First-principles data

At the DFT-PBEsol level, orthorhombic MoMn (Cmmm) shows a density of states within about 0.2 eV of the Fermi energy of 1.003 states/eV per atom, an average v_F of 4.233 10⁵ m/s, a near-E_F spin polarization of 39.09 % and a largest atomic spin magnetic moment of 1.530 Bohr magnetons. At the WC level, tetragonal SrCaSn2O6 (P4/mmm) (remark: doubtful) shows a directional harmonic mean hole mass ⟨1/m_h*⟩⁻¹ of 1.024 m₀. At the DFT-PBE level, cubic HfZr (Pm-3m) shows a density ρ of 9.933 g cm⁻³, an average nearest-neighbour interatomic distance of 3.082 angstrom, a lattice parameter along the a axis of 3.559 angstrom and a min. NN distance for Zr of 3.082 angstrom. At the PET-OMAD-S+D3(BJ) (machine-learned potential) level, monoclinic InAlPAs (Pm) (-1.5% uniaxial strain along [010]) shows a volume of 23.2 Å3/atom.